PBE run on Nb2WCN2 (Amm2) finished: average volume per atom = 10.8 Å³/atom